formula  symmetry  case  functional  remark  E_form [eV]
H2P2ZrO6  -  neutral hydrogen-site vacancy in a sheet, 33-site supercell, all Δμ = 0 relative to the elemental phases  DFT (PBE)  -  1.76
Sn2GeSi  P-4m2  neutral silicon-on-germanium antisite defect, 32-site supercell, all Δμ = 0 relative to the elemental phases  LAK  doubtful: it includes the strain energy of another functional's geometry  0.19
MgZnSn2O6  R3  neutral O vacancy (site 1 of 2), 40-atom cell, from the pure elements  MACE-MPA-0 (machine-learned potential)  -  4.30
C15 Ir2Y  -  neutral iridium-on-yttrium antisite defect, Y-rich environment, 24 atoms per supercell  MACE-MPA-0 (machine-learned potential)  -  5.00